First-principles data

crystal, space group, case, method, remark, result
YFe2GeSi, "I4mm, No. 107", (001) in-plane biaxial strain of -0.75%, HSE, "doubtful: the run may have ended in a false, metastable or unconverged electronic or spin state", density of states N(E) averaged over approximately EF ± 0.2 eV 0.216 states/eV per atom; spin polarization around the Fermi energy 20.94 %; max. atomic spin moment ms 1.539 μ_B
TiSe2, P63mc, -0.8% biaxial strain in the (0001) plane, optB88-vdW, -, density of states N(E) averaged over approximately EF ± 0.2 eV 0.324 states/eV per atom; strain energy 1.366 meV per atom; half-trace of the in-plane stress tensor (compression negative) -1.039 GPa
RuAl, I41/amd, on the lattice of RuPt, GGA-PBEsol, -, density of states N(E) averaged over approximately EF ± 0.2 eV 1.132 states/eV per atom; average vF 2.876 10⁵ m/s; polarization-averaged intraband plasma energy 4.343 eV; free-carrier plasma energy in the ab plane 4.425 eV; c-axis Drude plasma frequency 4.175 eV; (ρλ)_avg over directions 8.743 10⁻¹⁶ Ω m²
In2CuO4 (indium copper oxide), "I4/mmm, No. 139", -, GGA-PBEsol, -, density of states N(E) averaged over approximately EF ± 0.2 eV 0.207 states/eV per atom
HfZr2Cu intermetallic, "P4/mmm, No. 123", "+1.6% equibiaxial strain in (001), other strain components zero", r2SCAN+SOC, -, density of states N(E) averaged over approximately EF ± 0.2 eV 0.821 states/eV per atom; average vF 2.669 10⁵ m/s; strain energy 7.577 meV per atom; half-trace of the in-plane stress tensor (compression negative) 3.608 GPa
CaCuAl intermetallic, "P4/nmm, No. 129", -, r2SCAN+SOC, -, density of states N(E) averaged over approximately EF ± 0.2 eV 0.476 states/eV per atom
Au2ScBO4, "I-4, No. 82", cell parameters taken from Ag2ScBO4, r²SCAN, -, density of states N(E) averaged over approximately EF ± 0.2 eV 0.208 states/eV per atom
rock-salt scandium monosulfide, "Fm-3m, No. 225", under uniaxial strain of -2.25% in the [001] direction, optB86b-vdW, -, "density of states N(E) averaged over approximately EF ± 0.2 eV 0.515 states/eV per atom; average vF 7.348 10⁵ m/s; strain energy 8.339 meV per atom; σ (uniaxial, tension positive) -6.821 GPa"